Computed values

| Compound | Symmetry | System | Functional | Remark | Result |
|---|---|---|---|---|---|
| aluminum adatom on free-standing single-layer 1T-ZrSe2 | - | - | HSE06 | depends on the cell's size; not checked against measurements | formation enthalpy of the neutral defect with respect to fcc Al 1.09 eV |
| hydroxylated wurtzite ZnO(0001) with a bridging OH density of 5.6 × 10¹⁴ cm⁻² | - | surface Zn atom (bonded to 3 O, and to O of the adsorbate; 1.4 Å below the adsorbate-free surface's top heavy atom; one of 3 alike) beside the adsorbed product of the step OH* + MeSO3H → O3SMe* + H2O, 0.92 nm⁻² coverage | PBEsol ΔSCF on r2SCAN+rVV10 geometries | its lab check passed, but had no case like this; the slab has an unscreened polarization field; the slab's own field lowers the top's lines by roughly 0.2 eV against the substrate's; its calibration, in a metal, may not carry over; the product may have lower forms | zinc 2p3/2 ionisation energy referred to the adsorbate-free surface's vacuum level after calibration against a single measured line 1024.69 eV |
| *SiN(C(CH3)(NCH3))(CH3) dissociation to *Me-amd + *Si on Ru(10-11) | - | Me-amd: N,N'-dimethylacetamidinate | harmonic transition-state theory on rev-vdW-DF2 | this method missed its lab check on barriers | lg(k_fwd/s⁻¹) at 200 °C 6.2; lg(k_fwd/s⁻¹) at 300 °C 7.5; lg(k_fwd/s⁻¹) at 400 °C 8.5; log10 of the backward rate constant in site⁻¹ s⁻¹ at 300 °C and unit coverages 3.9 |
| the reaction Mo(CH2CHCH2)Cp(CO)2* → Mo(CH2CHCH2)(CO)2* + (Cp)* on Mo(321) | - | - | rev-vdW-DF2 | this method missed its lab check; the barrier may be far too high, as the path may not begin at the reactant's lowest pose | transition-state energy relative to the adsorbed reactant 1.05 eV; transition-state energy relative to the gas-phase reactant -4.64 eV |
| the gas-phase dissociation Ga(EtCp)Me2 → Ga(EtCp)Me + CH3 | - | - | r2SCAN-D4//ωB97X-D3(BJ) | not checked against measurements | BDE at 0 K 2.91 eV |
| fcc Cu Σ5 (210)[001] symmetric tilt grain boundary with F segregant | - | substitutional at Cu site, 7.0 solute atoms/nm² | r²SCAN | the solute changed the boundary's structure | shortest F-Cu contact 2.11 Å; Q_Bader of solute F -0.77 e; change in grain boundary normal expansion with respect to the clean boundary -0.14 Å |
| cubic CuZn | Pm-3m | 1/2[11-1](112) slip | LDA on r2SCAN geometries | not checked against measurements | unstable stacking fault energy γ_usf with relaxation only normal to the slip plane 477 mJ/m²; generalized stacking fault energy (GSFE) at the end of the slip path, relaxed only normal to the fault plane 138 mJ/m² |
| CeO2 | Fm-3m | fluorite-type structure, in tension along [110], other stresses relaxed | r²SCAN | - | volume change at 1% tensile strain 0.3 %; volume change at 2.5% tensile strain 0.8 %; volume change at 5% tensile strain 1.7 %; volume change at 7.5% tensile strain 2.8 %; volume change at 10% tensile strain 4.0 %; volume change at 12.5% tensile strain 5.3 % |
| the reaction WOI* → WO* + I* on W(110) | - | - | optB88-vdW//rev-vdW-DF2 | this method puts whole depositions too far uphill | ΔE_rxn (species adsorbed separately) 0.35 eV |
| reaction Ni(acac)* → Ni* + acac* on Ni/Si-terminated NiSi(111) | - | acac: acetylacetonate | rev-vdW-DF2 | the barrier may be far too high, as the path may not begin at the reactant's lowest pose | Ni-O bond length in the transition state (breaking bond) 3.15 Å; imaginary frequency of the transition state (magnitude, rigid slab) 56 1/cm; net QTAIM charge on the adsorbate in the transition state -1.17 e; ZPVE correction to the forward barrier height 0.01 eV |
| octamethylcyclotetrasiloxane adsorbed on hydroxylated α-Al2O3(0001), with 15.3 bridging OH per nm² | - | associative (non-dissociative) adsorption at 0.73 nm⁻² | rev-vdW-DF2//r2SCAN+rVV10 | not checked against measurements | binding energy to the surface (negative if bound) -0.90 eV |
| gas-phase dissociation GeMe2Cl2 → GeMeCl2 + CH3 | - | - | CCSD(T)//ωB97X-D3(BJ) | not checked against measurements | BDE at 0 K 3.44 eV |
| hafnon (HfO4Si) | - | oxygen–silicon divacancy (V_O–V_Si), charge -3, spin 1/2, about Cs symmetry, nucleus: Hf with 7 O at 1.98 to 2.37 Å, 3.64 Å from the atom with the most spin | PBEsol on HSE06 geometries | - | N↑ − N↓ in the atom's Voronoi cell 0.204 electrons |
| wurtzite AlN with 8.33% Zn and 8.33% Zr on the cation sublattice | - | (0001) film, in-plane biaxial strain +1%, a single quasi-random Al40Zn4Zr4N48 configuration | PBEsol | the same calculation in r2SCAN+rVV10 missed its lab check | basal-plane high-frequency permittivity ε∞,11, 3 ∥ c 5.14; electronic dielectric constant along [0001] 5.47 |
| a-InGaZnO4 model prepared by cooling at 270 K/ps | - | Ga atom (bonded to 4 O; 2.62 Å from the defect) at interstitial H (charge -1; as H on metal; nearest metals Ga at 1.7 Å, In at 2.3 Å, Ga at 2.5 Å, Ga at 2.6 Å and Zn at 3.1 Å) | r²SCAN | such values missed their lab check; a learned potential made the glass; usually not the lowest form at this charge; the sign means little, as η is near 1 | ⁷¹Ga quadrupole coupling C_Q (eQV_zz/h) -15.0 MHz; electric-field-gradient (EFG) asymmetry η 0.91 |
| gas-phase ion-pair formation e⁻ + Ti(NH2)2(NMe2) → Ti(NH2)2⁺ + NMe2⁻ + e⁻ | - | - | CCSD(T)//ωB97X-D3(BJ) | not checked against measurements | thermochemical threshold at 0 K 9.74 eV |
| SiO2 on Si0.5Ge0.5(001) strained to the silicon lattice | - | Si dangling bond (backed by two Si and one Ge, a centre of the Pb family) near the interface, 0.9 Å into the Si0.5Ge0.5 from interface 1, total charge 0, reaction: Si• + H2 → Si-H + H | LC-ωPBE | one path at one site in one model; the released atom ends up bonded, not free; the reactants have a lower arrangement; the same calculation in HSE06 missed its lab check | EIS relative to neutral DB + H2(g) 0.12 eV |
| gaseous Zr(NEtMe)2 | - | name: bis(ethylmethylamido)zirconium | ωB97X-D3(BJ) | a ground state's spin is unsure | central atom–ligand distance d(Zr–N) 2.011 Å; N–Zr–N interatomic angle 127 deg |
| ionizing electron–CF3CH2 collision producing CF3 + CH2⁺ + 2e in the gas phase | - | parent molecule: 2,2,2-trifluoroethyl radical | ωB97M-V//ωB97X-D3(BJ) | not checked against measurements | thermochemical threshold at 0 K 14.92 eV |
| single V atom on freestanding graphene with a divacancy reconstructed into three pentagons and three heptagons | - | - | HSE06+rVV10 on r2SCAN+rVV10 geometries | not checked against measurements; assumes that the spin changes freely | out-of-plane migration barrier through the layer from the landing site 3.36 eV |
| (0001) face of 4H-SiC with each surface silicon capped by a single OH group | - | band of the bend of OH bonded to Si (the lower in wavenumber of 2 such; 11 modes per cell), 1.0 nm² supercell | rev-vdW-DF2 | an idealized termination | mean harmonic wavenumber weighted by IR intensity 989 1/cm |
| Br⁻ production by DEA to gas-phase AlClBr with AlCl as the neutral fragment | - | - | B2GP-PLYP-D3(BJ)//ωB97X-D3(BJ) | not checked against measurements | thermochemical threshold at 0 K -0.89 eV |
| gas-phase reaction Nb(OH)5 → Nb(OH)4 + OH | - | - | ωB97M-V//PBE0-D3(BJ) | not checked against measurements | BDE_298 401.2 kJ mol⁻¹; Gibbs free energy change of the reaction at 298 K and 1 bar 355 kJ mol⁻¹; Gibbs free energy change of the reaction at 500 K and 1 bar 322 kJ mol⁻¹; Gibbs free energy change of the reaction at 700 K and 1 bar 289 kJ mol⁻¹ |
| In2O3 with an amorphous structure | - | O atom (neighbours In at 2.08 Å (which has 5 O), In at 2.09 Å (6 O), In at 2.21 Å (5 O); 3.62 Å from the defect) at an O vacancy holding one H (charge +1; as H on metal; the missing O was bonded to 3 In; nearest metals In at 2.1 Å, In at 2.3 Å, In at 3.1 Å, In at 3.7 Å and In at 3.9 Å) | r²SCAN | not checked against measurements; a learned potential made the glass; includes a lasting rearrangement of the glass; without the cell's charged background, about 0.2 eV higher per unit of positive charge; with the core hole its sign may differ | ΔEB(O 1s, initial state) with respect to the pristine-film O average -0.23 eV; O 1s binding energy shift in the initial-state approximation, relative to the same atom without the defect -0.46 eV |